First-principles data

Calculations on rhombohedral Zr6RhPd in R-3 with DFT-r2SCAN yield an interband contribution to ε2 at 3 eV of 12 and an interband contribution to ε2 at 5 eV of 10.
With DFT-r2SCAN, we obtain for hexagonal ordered Sr0.5Ca0.5Au2 in P6/mmm an interband contribution to ε2 at 0.5 eV of 32, an interband contribution to ε2 at 0.75 eV of 6.7, an interband contribution to ε2 at 1 eV of 3.0, an interband contribution to ε2 at 1.25 eV of 3.2, an interband contribution to ε2 at 1.5 eV of 11 and an interband contribution to ε2 at 2 eV of 11.
Calculations on ScPt6Sn in P4/mmm with DFT-r2SCAN yield an interband contribution to ε2 at 3 eV of 17 and an interband contribution to ε2 at 5 eV of 9.0.
With r²SCAN+rVV10, we obtain for hexagonal BaIn2As2 in P63/mmc an interband contribution to ε2 at 3 eV of 23 and an interband contribution to ε2 at 5 eV of 8.8.
Calculations on cubic Ti2IrCu in Fm-3m with DFT-r2SCAN yield an interband contribution to ε2 at 3 eV of 12 and an interband contribution to ε2 at 5 eV of 15.
Calculations on hexagonal ScZrCS in P63mc with DFT-r2SCAN yield an interband contribution to ε2 at 0.5 eV of 0.04, an interband contribution to ε2 at 0.75 eV of 0.16, an interband contribution to ε2 at 1 eV of 0.91, an interband contribution to ε2 at 1.25 eV of 3.5, an interband contribution to ε2 at 1.5 eV of 5.8 and an interband contribution to ε2 at 2 eV of 7.3.
Calculations on RhPt3Ge4 in Pm with DFT-r2SCAN yield an interband contribution to ε2 at 0.5 eV of 22, an interband contribution to ε2 at 0.75 eV of 16, an interband contribution to ε2 at 1 eV of 17, an interband contribution to ε2 at 1.25 eV of 16, an interband contribution to ε2 at 1.5 eV of 19 and an interband contribution to ε2 at 2 eV of 18.
With DFT-r2SCAN, we obtain for tetragonal Sr2Ni4GaGe3 in P-4m2 an interband contribution to ε2 at 0.5 eV of 76, an interband contribution to ε2 at 0.75 eV of 48, an interband contribution to ε2 at 1 eV of 30, an interband contribution to ε2 at 1.25 eV of 21, an interband contribution to ε2 at 1.5 eV of 15 and an interband contribution to ε2 at 2 eV of 11.
With DFT-r2SCAN, we obtain for orthorhombic Ti3GaAl2 in Cmmm an interband contribution to ε2 at 3 eV of 13 and an interband contribution to ε2 at 5 eV of 12.
Calculations on tetragonal SrIrZnSn2 in P4/nmm with DFT-r2SCAN yield an interband contribution to ε2 at 3 eV of 11 and an interband contribution to ε2 at 5 eV of 6.1.
With DFT-r2SCAN, we obtain for orthorhombic ThTc4Ge2 in Cmmm an interband contribution to ε2 at 3 eV of 32 and an interband contribution to ε2 at 5 eV of 13.
Calculations on monoclinic SrMgAu11 in C2/m with DFT-r2SCAN yield an interband contribution to ε2 at 3 eV of 7.4 and an interband contribution to ε2 at 5 eV of 4.9.
With DFT-r2SCAN, we obtain for monoclinic LaCuAg in C2/m an interband contribution to ε2 at 0.5 eV of 79, an interband contribution to ε2 at 0.75 eV of 56, an interband contribution to ε2 at 1 eV of 40, an interband contribution to ε2 at 1.25 eV of 27, an interband contribution to ε2 at 1.5 eV of 19 and an interband contribution to ε2 at 2 eV of 12.
Calculations on tetragonal Sc4Mg3Ni in P4/mmm with DFT-r2SCAN yield an interband contribution to ε2 at 3 eV of 9.3 and an interband contribution to ε2 at 5 eV of 7.3.
With DFT-r2SCAN, we obtain for tetragonal Sc5GeTe4 in I4/m an interband contribution to ε2 at 0.5 eV of 16, an interband contribution to ε2 at 0.75 eV of 9.1, an interband contribution to ε2 at 1 eV of 5.5, an interband contribution to ε2 at 1.25 eV of 5.1, an interband contribution to ε2 at 1.5 eV of 5.1 and an interband contribution to ε2 at 2 eV of 8.0.
Calculations on tetragonal Cu2Au6Zn in P42/mnm with DFT-r2SCAN yield an interband contribution to ε2 at 0.5 eV of 80, an interband contribution to ε2 at 0.75 eV of 31, an interband contribution to ε2 at 1 eV of 14, an interband contribution to ε2 at 1.25 eV of 8.0, an interband contribution to ε2 at 1.5 eV of 5.2 and an interband contribution to ε2 at 2 eV of 4.4.